Simulation summary

formula  system  functional  remark  result
the reaction Si(CH3)(OC(CH3)(CHC(CH3)(O)))* → acac* + SiCH3* on Co(0001)  acac: acetylacetonate  rev-vdW-DF2  -  silicon-oxygen distance in the activated complex (bond being broken) 2.20 Å; modulus of the imaginary harmonic frequency of the transition structure on a rigid slab 32 cm-1; net Bader charge of the adsorbate at the transition state -0.66 e; ZPE correction to the forward barrier 0.00 eV
the gas-phase reaction AlBr3 + H2O → AlBr2(OH) + HBr  -  ωB97M-V//PBE0-D3(BJ)  not checked against measurements; the saddle lies below the separated products; the reactants first form a complex; the barrier from the reactants' complex may be much higher  Δ‡H (one step, 298 K, from separated reactants) -13.5 kJ/mol; one-step Gibbs free energy barrier at 298 K and 1 bar relative to the separated reactants 24 kJ/mol; one-step Gibbs free energy barrier at 500 K and 1 bar relative to the separated reactants 50 kJ/mol; one-step Gibbs free energy barrier at 700 K and 1 bar relative to the separated reactants 76 kJ/mol